Crystal, Symmetry, measured, Functional, Result
PbMn(SO4)2, P43212, -, r²SCAN+U, lead electric field gradient (Vzz) 15.1 ×10²¹ V/m²; quadrupole asymmetry parameter for lead 0.52; manganese electric field gradient (Vzz) -2.06 ×10²¹ V/m²; quadrupole asymmetry parameter for manganese 0.96; abs(CQ) for Mn 16.4 MHz; highest Mn NQR frequency 4.38 MHz
In9Ir2Ca, P6/mmm, -, r2SCAN, Ca 3d partial density of states at the Fermi level per eV per Ca atom 0.27; Ir 5d partial density of states at the Fermi level per eV per Ir atom 0.37; In 5s partial density of states at the Fermi level per eV per In atom 0.066; In 5p partial density of states at the Fermi level per eV per In atom 0.15
Sn3Au2PdCa3, P-62m, -, r2SCAN, hyperbolic bandwidth 0.00 eV; avg. Im ε_inter for λ from 800 to 2500 nm 25
PuAgLiBr6, P-31c, -, r²SCAN+U, mean Li Bader volume 4.0 Å³; mean Ag Bader volume 20.5 Å³; mean Pu Bader volume 19.3 Å³; mean Br Bader volume 36.7 Å³
V6AlP, Pm-3, -, r2SCAN, K0 193 GPa
Mg3ScLa4, P4/mmm, -, r2SCAN, average volume per atom 31.5 Å³/atom
SrPt4Tl, F-43m, -, r2SCAN, formation energy -0.63 eV atom⁻¹
GaTaO4, C2/m, -, r2SCAN, mean Ga Bader volume 7.5 Å³; mean Ta Bader volume 9.7 Å³; mean O Bader volume 14.2 Å³
Rh6Ni5V, Immm, -, r2SCAN, DOS at EF 0.98 per eV per atom
AlGaIn2S6, C2/c, -, r2SCAN, stiffness matrix element C46 8.1 GPa
Sr3Cs2I8, C2/m, -, r²SCAN+rVV10, effective mass of electrons 0.43 m0
SrPdPtGe2, I-4m2, -, r2SCAN, "plasma frequency 5.15 eV; RMS Fermi velocity 6.26 ×10⁵ m/s; product of electrical resistivity ρ and carrier mean free path λ 12.0 ×10⁻¹⁶ Ω m²; ħω_p,min 4.95 eV; max. plasma freq. 5.25 eV; ρλ along the most favorable axis 10.9 ×10⁻¹⁶ Ω m²"
Al2Cu2SeS3, C2, -, GW (G0W0 from r²SCAN), quasiparticle weight at the valence band maximum 0.72; quasiparticle residue at the bottom of the conduction band 0.80
BiSb, R3m, -, r²SCAN+rVV10, 400–700 nm absorption cross section per volume of a sphere in water in the small-particle limit 6.5 μm²/μm³; 700–1350 nm absorption cross section per volume of a sphere in water in the small-particle limit 2.0 μm²/μm³
Rb2Zn(SO4)2·6H2O, P2_1/c, "refractive index = 1.4884 (at 589 nm, middle principal value, 298 K)", r²SCAN shifted to the HSE06 gap, long-wavelength limit of the optical refractive index n∞ 1.51; electronic dielectric constant 2.27; optical constant n at 589 nm 1.51; zero-frequency electronic birefringence Δn(0) 0.010; birefringence at a wavelength of 589 nm 0.011; constringence 85
MnRbHP3O10, C2, -, r²SCAN+U, distance to the convex hull 0.0 meV per atom; density ρ 2.93 g cm⁻³
AlScLa, P4/nmm, -, r2SCAN, "plasma frequency 3.17 eV; RMS Fermi velocity 3.72 ×10⁵ m/s; product of electrical resistivity ρ and carrier mean free path λ 20.4 ×10⁻¹⁶ Ω m²; ħω_p,min 1.69 eV; max. plasma freq. 3.70 eV; ρλ along the most favorable axis 15.7 ×10⁻¹⁶ Ω m²"
Mg2Sr6Ba, P4/mmm, -, r2SCAN, average volume per atom 51.4 Å³/atom
C4H18Cl2CuN10O2, P-1, -, r²SCAN+rVV10, E(VB) − E(VB−1) in the spin channel of the valence-band maximum 0.78 eV
Hf2VPtN, P4/mmm, -, r2SCAN, mean Hf Bader volume 12.9 Å³; mean V Bader volume 11.3 Å³; mean Pt Bader volume 28.1 Å³; mean N Bader volume 10.7 Å³
SrRhPdP2, I-4m2, -, r2SCAN, NN P–P separation 2.26 Å; shortest Pd–P distance 2.47 Å; shortest Rh–P distance 2.47 Å; shortest Sr–P distance 3.16 Å
C2H15MgNO11S, P-1, -, r²SCAN+rVV10, formation energy -1.16 eV atom⁻¹
C34H28O2, P-1, -, r²SCAN+rVV10, mean Bader effective charge QB of C 0.02 e; mean Bader effective charge QB of H 0.06 e; mean Bader effective charge QB of O -1.19 e
MoTaAgO6, P-31c, -, r2SCAN, n(Ag 4d) per atom summed over filled states 9.8; centroid of the occupied Ag 4d PDOS (E_VBM = 0) -1.52 eV; n(Ta 5d) per atom summed over filled states 2.3; centroid of the occupied Ta 5d PDOS (E_VBM = 0) -5.16 eV; n(Mo 4d) per atom summed over filled states 3.3; centroid of the occupied Mo 4d PDOS (E_VBM = 0) -5.66 eV
In2AgY2, C2/m, -, r2SCAN, Y 4d partial density of states at the Fermi level per eV per Y atom 0.82; Ag 4d partial density of states at the Fermi level per eV per Ag atom 0.061; In 5s partial density of states at the Fermi level per eV per In atom 0.015; In 5p partial density of states at the Fermi level per eV per In atom 0.36
Zn2RbCs3Cl8, P-3m1, -, HSE06, theoretical minimum direct band gap 6.07 eV; theoretical SOC-corrected band gap 6.03 eV
Ca3Ni4Sn4, I-43m, -, r2SCAN, interband imaginary permittivity ε″ at 3 eV 13; interband imaginary permittivity ε″ at 5 eV 6.7
LaPbRbBr6, P-31c, -, r²SCAN+rVV10, lanthanum electric field gradient (Vzz) 0.66 ×10²¹ V/m²; quadrupole asymmetry parameter for lanthanum 0.00; abs(CQ) for La 3.28 MHz; highest La NQR frequency 0.703 MHz; bromine electric field gradient (Vzz) -8.74 ×10²¹ V/m²; quadrupole asymmetry parameter for bromine 0.88
In2Tl3Br5, C2/m, -, r²SCAN+rVV10, theoretical minimum direct band gap with spin-orbit coupling 1.56 eV
Rh4Zn2AlSn, P4/mmm, -, r2SCAN, shear modulus μ 95.5 GPa; elastic modulus (E) 247 GPa; Poisson's coefficient ν 0.29; density ρ 10.2 g cm⁻³; bulk modulus under hydrostatic loading 200 GPa; universal elastic anisotropy index 0.09
Al3PtY3, C2/m, -, r2SCAN, unscreened intraband plasma energy 2.61 eV; smallest eigenvalue of the unscreened plasma frequency tensor 1.74 eV; lowest bulk plasmon energy 13.55 eV; localized surface plasmon resonance quality factor −ε1/ε2 at 633 nm 0.10; solar energy absorption of an opaque layer 45 %; daylight transmission at 10 nm thickness 34 %
Au3CuCa2Ge4, P-4m2, -, r2SCAN, hyperbolic bandwidth 0.00 eV; avg. Im ε_inter for λ from 800 to 2500 nm 31